{"compound": "gaseous TiF(OH)3", "system": "name: fluorotrihydroxotitanium", "method": "r²SCAN-D4//ωB97X-D3(BJ)", "remark": "not checked against measurements", "vertical ionization energy [eV]": 11.33, "adiabatic ionization energy [eV]": 10.71, "adiabatic electron affinity [eV]": 0.24, "anion vertical detachment energy [eV]": 1.01}
{"compound": "gaseous Te(OH)2", "system": "name: dihydroxotellurium", "method": "PBE0-D3(BJ)//ωB97X-D3(BJ)", "remark": "not checked against measurements", "vertical ionization energy [eV]": 8.56, "adiabatic ionization energy [eV]": 8.29, "adiabatic electron affinity [eV]": 1.04, "anion vertical detachment energy [eV]": 2.54}
{"compound": "gaseous ZrCl2(OiPr)", "system": "name: dichloro(isopropoxo)zirconium", "method": "B2GP-PLYP-D3(BJ)//ωB97X-D3(BJ)", "remark": "not checked against measurements", "vertical ionization energy [eV]": 7.18, "adiabatic ionization energy [eV]": 6.93, "vertical electron affinity [eV]": 0.83, "adiabatic electron affinity [eV]": 0.90, "anion vertical detachment energy [eV]": 0.96}
{"compound": "gaseous As(NH2)3", "system": "name: triaminoarsine", "method": "PBE0-D3(BJ)//ωB97X-D3(BJ)", "remark": "not checked against measurements", "vertical ionization energy [eV]": 8.69, "adiabatic ionization energy [eV]": 7.92}
{"compound": "gaseous GeF2(NH2)2", "system": "name: diaminodifluorogermane", "method": "B2GP-PLYP-D3(BJ)//ωB97X-D3(BJ)", "remark": "not checked against measurements", "vertical ionization energy [eV]": 10.79, "adiabatic ionization energy [eV]": 9.90, "adiabatic electron affinity [eV]": 0.10, "anion vertical detachment energy [eV]": 2.43}
{"compound": "gaseous SnMe3(dmae)", "system": "name: (2-dimethylaminoethoxo)trimethyltin", "method": "ωB97M-V//ωB97X-D3(BJ)", "remark": "not checked against measurements", "vertical ionization energy [eV]": 8.44, "adiabatic ionization energy [eV]": 7.20}
{"compound": "gaseous AlCl(OiPr)", "system": "name: chloro(isopropoxo)aluminium", "method": "ωB97M-V//ωB97X-D3(BJ)", "remark": "not checked against measurements", "vertical ionization energy [eV]": 8.26, "adiabatic ionization energy (the cation is rearranged) [eV]": 6.93, "vertical electron affinity [eV]": 1.47, "adiabatic electron affinity [eV]": 2.09, "anion vertical detachment energy [eV]": 2.56}
{"compound": "gaseous CrMe", "system": "name: methylchromium", "method": "B2GP-PLYP-D3(BJ)//ωB97X-D3(BJ)", "remark": "not checked against measurements", "vertical ionization energy [eV]": 7.27, "adiabatic ionization energy [eV]": 7.23}
{"compound": "gaseous MoCp(CO)", "system": "name: carbonyl(cyclopentadienyl)molybdenum", "method": "r²SCAN-D4//ωB97X-D3(BJ)", "remark": "a ground state's spin is unsure", "vertical ionization energy [eV]": 6.57, "adiabatic ionization energy [eV]": 6.45}
{"compound": "gaseous InEtCl", "system": "name: chloro(ethyl)indium", "method": "B2GP-PLYP-D3(BJ)//ωB97X-D3(BJ)", "remark": "not checked against measurements", "vertical ionization energy [eV]": 7.70, "adiabatic ionization energy [eV]": 6.82, "vertical electron affinity [eV]": 1.60, "adiabatic electron affinity [eV]": 2.02, "anion vertical detachment energy [eV]": 2.23}
{"compound": "gaseous CaCl", "system": "name: calcium monochloride", "method": "PBE0-D3(BJ)//ωB97X-D3(BJ)", "remark": "not checked against measurements", "vertical ionization energy [eV]": 6.05, "adiabatic ionization energy [eV]": 5.98, "vertical electron affinity [eV]": 1.09, "adiabatic electron affinity [eV]": 1.14, "anion vertical detachment energy [eV]": 1.17}
{"compound": "gaseous NiHF", "system": "name: fluorohydridonickel", "method": "PBE0-D3(BJ)//ωB97X-D3(BJ)", "remark": "not checked against measurements; not a one-electron transition, so may not be a spectrum's first strong band", "vertical ionization energy [eV]": 11.49}
{"compound": "gaseous MoCp2(NH2)", "system": "name: amidobis(cyclopentadienyl)molybdenum", "method": "r²SCAN-D4//ωB97X-D3(BJ)", "remark": "not checked against measurements", "vertical ionization energy [eV]": 5.24, "adiabatic ionization energy [eV]": 5.18, "adiabatic electron affinity [eV]": 0.55, "anion vertical detachment energy [eV]": 0.85}
{"compound": "gaseous InHMe", "system": "name: hydrido(methyl)indium", "method": "ωB97M-V//ωB97X-D3(BJ)", "remark": "not checked against measurements", "vertical ionization energy [eV]": 7.18, "adiabatic ionization energy [eV]": 6.21, "vertical electron affinity [eV]": 0.81, "adiabatic electron affinity [eV]": 1.26, "anion vertical detachment energy [eV]": 1.54}
{"compound": "gaseous YMe", "system": "name: methylyttrium", "method": "ωB97M-V//ωB97X-D3(BJ)", "remark": "not checked against measurements", "vertical ionization energy [eV]": 6.18, "adiabatic ionization energy [eV]": 6.17}
{"compound": "gaseous Zn(GeH3)Cl", "system": "name: chloro(germyl)zinc", "method": "r²SCAN-D4//ωB97X-D3(BJ)", "remark": "not checked against measurements", "vertical ionization energy [eV]": 10.25, "adiabatic ionization energy [eV]": 9.67, "adiabatic electron affinity [eV]": 0.80, "anion vertical detachment energy [eV]": 1.81}
{"compound": "gaseous C2F3Br", "system": "name: bromotrifluoroethylene", "method": "r²SCAN-D4//ωB97X-D3(BJ)", "remark": "this method's mean absolute error is over its lab check's limit", "vertical ionization energy [eV]": 9.51}
{"compound": "gaseous MgCl(SMe)", "system": "name: chloro(methanethiolato)magnesium", "method": "r²SCAN-D4//ωB97X-D3(BJ)", "remark": "not checked against measurements", "vertical ionization energy [eV]": 8.91, "adiabatic ionization energy [eV]": 8.68, "vertical electron affinity [eV]": 0.34, "adiabatic electron affinity [eV]": 1.09, "anion vertical detachment energy [eV]": 1.73}
{"compound": "gaseous GaCpCl2", "system": "name: dichloro(cyclopentadienyl)gallium", "method": "B2GP-PLYP-D3(BJ)//ωB97X-D3(BJ)", "remark": "not checked against measurements", "vertical ionization energy [eV]": 9.29, "adiabatic ionization energy (the cation is rearranged) [eV]": 8.54, "adiabatic electron affinity (the anion is rearranged) [eV]": 1.44, "anion vertical detachment energy (the anion is rearranged) [eV]": 2.93}
{"compound": "gaseous n-C6H14", "system": "name: hexane", "method": "PBE0-D3(BJ)//ωB97X-D3(BJ)", "vertical ionization energy [eV]": 10.48, "adiabatic ionization energy [eV]": 9.60}
{"compound": "gaseous RuF5", "system": "name: ruthenium pentafluoride", "method": "r²SCAN-D4//ωB97X-D3(BJ)", "remark": "not checked against measurements", "vertical ionization energy [eV]": 12.16, "adiabatic ionization energy [eV]": 11.71, "vertical electron affinity [eV]": 3.33}
{"compound": "gaseous Ni(C2H4)(CO)3", "system": "name: tricarbonyl(ethylene)nickel", "method": "B2GP-PLYP-D3(BJ)//ωB97X-D3(BJ)", "remark": "not checked against measurements; the double hybrid and the other functionals disagree", "vertical ionization energy [eV]": 9.77, "adiabatic ionization energy [eV]": 9.51}
{"compound": "gaseous SbHMe", "system": "name: hydrido(methyl)antimony", "method": "PBE0-D3(BJ)//ωB97X-D3(BJ)", "remark": "not checked against measurements", "vertical ionization energy [eV]": 8.09, "adiabatic ionization energy [eV]": 8.06, "vertical electron affinity [eV]": 0.96, "adiabatic electron affinity [eV]": 1.02, "anion vertical detachment energy [eV]": 1.01}
{"compound": "gaseous Si(SiH3)2", "system": "name: bis(silyl)silicon", "method": "B2GP-PLYP-D3(BJ)//ωB97X-D3(BJ)", "vertical ionization energy [eV]": 8.52, "adiabatic ionization energy [eV]": 7.71}
{"compound": "gaseous As(SiH3)", "system": "name: (silyl)arsenic", "method": "ωB97M-V//ωB97X-D3(BJ)", "remark": "not checked against measurements", "vertical ionization energy [eV]": 9.06, "adiabatic ionization energy (the cation is rearranged) [eV]": 8.22, "vertical electron affinity [eV]": 1.43, "adiabatic electron affinity [eV]": 1.57, "anion vertical detachment energy [eV]": 1.67}
{"compound": "gaseous Ga(GeH3)Cl2", "system": "name: dichloro(germyl)gallium", "method": "CCSD(T)//ωB97X-D3(BJ)", "remark": "not checked against measurements", "vertical ionization energy [eV]": 10.53, "adiabatic ionization energy [eV]": 9.68, "vertical electron affinity [eV]": 0.38, "adiabatic electron affinity [eV]": 1.50, "anion vertical detachment energy [eV]": 2.60}
{"compound": "gaseous GeF4(thf)", "system": "name: tetrafluoro(tetrahydrofuran)germanium", "method": "PBE0-D3(BJ)//ωB97X-D3(BJ)", "remark": "not checked against measurements", "vertical ionization energy [eV]": 11.08, "adiabatic ionization energy (the cation is in loosely held pieces) [eV]": 9.41, "adiabatic electron affinity (the anion is in loosely held pieces) [eV]": 1.29, "anion vertical detachment energy (the anion is in loosely held pieces) [eV]": 3.98}
{"compound": "gaseous VOCl3", "system": "name: trichlorooxovanadium", "method": "ωB97M-V//ωB97X-D3(BJ)", "remark": "not checked against measurements", "vertical ionization energy [eV]": 11.88, "adiabatic ionization energy [eV]": 11.55}
{"compound": "gaseous Mo(dmae)", "system": "name: (2-dimethylaminoethoxo)molybdenum", "method": "ωB97M-V//ωB97X-D3(BJ)", "remark": "not checked against measurements", "vertical ionization energy [eV]": 5.64, "adiabatic ionization energy [eV]": 5.29, "vertical electron affinity [eV]": 0.24}
{"compound": "gaseous Ga(OAc)3", "system": "name: tris(acetato)gallium", "method": "r²SCAN-D4//ωB97X-D3(BJ)", "remark": "not checked against measurements", "vertical ionization energy [eV]": 9.63, "adiabatic ionization energy (the cation is rearranged) [eV]": 9.28, "adiabatic electron affinity (the anion is rearranged) [eV]": 0.52, "anion vertical detachment energy (the anion is rearranged) [eV]": 3.14}
{"compound": "gaseous ZnH(tBu)", "system": "name: (tert-butyl)hydridozinc", "method": "r²SCAN-D4//ωB97X-D3(BJ)", "remark": "not checked against measurements", "vertical ionization energy [eV]": 8.40, "adiabatic ionization energy [eV]": 7.76}
{"compound": "gaseous SiH3(NsBu2)", "system": "name: (di-sec-butylamino)silane (DSBAS)", "method": "ωB97M-V//ωB97X-D3(BJ)", "remark": "not checked against measurements", "vertical ionization energy [eV]": 7.98, "adiabatic ionization energy [eV]": 7.59}